First-principles data

(11-20) rhombohedral Ca2NI surface (R-3m, #166), 7.5 Å thick layer by LDA -> surface formation energy 0.74 J m⁻²
MoReS2Te2 (Imm2), (110) surface, 5.0 Å film by PBEsol -> surface formation energy 0.63 J m⁻²
(010) monoclinic CdZn2SSe2 surface (Cm, #8), 8.1 Å thick layer by PBE -> surface formation energy 0.29 J m⁻²
(0001) 4H-Ag surface (P63/mmc, #194), 11.7 Å thick layer by SCC-DFTB (tight binding) -> surface formation energy 1.08 J m⁻²; vs experiment: Ag (Fm-3m): mean surface energy = 1.14 J/m² (crystal-vapor)